When SiO2 (I41/amd, #141) is calculated with HSE06@PBE, the calculated band gap is 8.17 eV. In the lab, SiO2 (quartz, P3121) shows a band gap of 9.0 eV (approximate).
When CaCuP (P63/mmc, #194) (+1% biaxial strain in the (0001) plane) is calculated with optB88-vdW, the density of states within about 0.2 eV of the Fermi level is 0.116 states/eV per atom.